Calculated properties

With ωB97X-D3(BJ), we obtain for the protonolysis reaction TaH2Cl3(g) + H2(g) → TaH3Cl2(g) + HCl(g) a length of the new tantalum–hydrogen bond in the first reaction product of 1.73 Å, a MBO of the newly formed Ta–H bond in product 1 of 0.95, a Hirshfeld partial charge on the Ta atom of the first product of 0.52 e, a H-Cl bond length in the second product (bond formed by the reaction) of 1.28 Å and a MBO(H–Cl) for the new bond in the second product of 0.99. Calculations on the gas-phase protolysis TaH3Cp2 + HCOOH → TaH2(HCOO)Cp2 + H2 with ωB97X-D3(BJ) yield a bond length r(Ta–H) (reactant 1, reacting bond) of 1.77 Å, a Ta–H Mayer bond order in the first reactant (reacting bond) of 0.92, a Ta Hirshfeld charge (first reactant) of 0.25 e, an internuclear distance of the reacting H–O bond in the second reactant of 0.97 Å and a Mayer bond order of the reacting H-O bond in the second reactant of 0.95.